Formula; Symmetry; System; Functional; Remark; Result
a Si vacancy near the interface of pseudomorphic Si on Si0.75Ge0.25(001); -; 7.6 Å into the Si0.75Ge0.25 from interface 1, at a site bonded to 1 Ge + 3 Si, Fermi level at the VBM of Si0.75Ge0.25, against Si; HISS; "one site in one model; a broken-symmetry spin state; not checked against measurements"; formation energy (q = 0) 4.37 eV
a free-standing (001) film of 6 cation layers cut from antipolar orthorhombic (Pbca) Hf0.5Zr0.5O2; -; indexed on a 10.0 × 5.2 × 5.1 Å cell, Hf and Zr in alternate planes, bare, doped with 2 N for O and 1 O vacancy per 53 Å² cell, dopants in the second cation layer; LDA on r²SCAN+rVV10 geometries; "the same calculation in r2SCAN+rVV10 missed its lab check; includes a lasting rearrangement of the host; includes a move of the O vacancy to the surface; the doped film is only metastable with the dopants in the middle; includes a lasting rearrangement of the host with the dopants in the middle; includes a rearrangement of a face with the dopants in the middle"; E_seg relative to the film center (negative favors segregation) -0.384 eV per N
amorphous ZrO2 between TiN(001) electrodes with 5.2 more O per nm²; -; "Ti atom (bonded to 5 N at 2.06 to 2.15 Å and 1 O at 2.15 Å; bonded to the added O; 2.2 Å into the electrode from the electrode's outer plane) at interstitial O (2.3 Å into the electrode from the electrode's outer plane) in a stack"; r²SCAN ΔSCF; "atoms' shifts narrowly missed their lab check; one small model of the interface; includes a wider rearrangement of the stack; atoms move off their sites"; "Ti 2p3/2 BE (vs. EF, calibrated to one measured line) 455.35 eV; ΔBE of Ti 2p (reference: mean line inside the electrode, defect absent) 0.27 eV"
HfO2(-111) (monoclinic), bare slab with 10.7 HBr per nm² added; -; recoil ejection of H3O from the surface, 6.125 eV recoil of H3O as a whole along the outward surface normal, no covalent bonds to the surface, O 1.57 Å below the highest atom, 1.31 nm² cell, 0 K, single trajectory; r²SCAN molecular dynamics; -; "spin magnetic moment within the atom-centered spheres of the H3O at 50.57 fs into the trajectory 0.00 μ_B; spin magnetic moment within the atom-centered spheres of the H3O at 58.52 fs into the trajectory 0.00 μ_B; spin magnetic moment within the atom-centered spheres of the H3O at 68.17 fs into the trajectory 0.00 μ_B; spin magnetic moment within the atom-centered spheres of the H3O at 76.78 fs into the trajectory 0.00 μ_B"
inward diffusion of H at the W(100) surface; -; 1.2 H atoms/nm², from its most stable site on the surface to that up to 2.15 Å deep; rev-vdW-DF2; this method missed its lab check; "Ea (overall, without ZPE) 1.65 eV; zero-point energy correction to the barrier 0.03 eV; pre-exponential factor at 300 °C 7.6e+12 s⁻¹"
CHC on Al/Co-terminated CoAl(110) with 6.6 preadsorbed O atoms/nm²; -; surface cell area 0.91 nm²; rev-vdW-DF2; -; "d(C_ads–Co_surf), shortest 1.80 Å; d(C_ads–Al_surf), shortest 2.16 Å; intra-adsorbate C–C bond length 1.34 Å; intra-adsorbate C–H bond length 1.09 Å"
wurtzite zinc(II) oxide; P63mc; defect pair of Cu replacing Zn and a Zn vacancy, M_tot = 2 μ_B at q = -1, M_tot = 1 μ_B at q = -2, metastable state at q = -1; DFT-HSE06; such energies were too low in their lab check; "classical (Franck-Condon) emission energy for radiative electron capture at charge -1 0.71 eV; vertical photoionisation energy for electron release from charge state -2 1.97 eV; Eem^vert (h⁺ capture, initial q = -2) 0.57 eV; vertical photoionisation energy for hole release from charge state -1 1.84 eV"
C-type yttrium(III) oxide; -; defect pair of Zr replacing Y and Zr replacing Y, most stable configuration of each charge state; DD-r²SCAN; not checked against measurements; "minimum principal component of the elastic dipole tensor for q = 0 (positive = expansive) -13.1 eV; intermediate principal elastic dipole component, charge 0 (sign convention: positive = expansive) -8.3 eV; maximum eigenvalue of the elastic dipole tensor Pij for q = 0 (positive = expansive) -6.5 eV"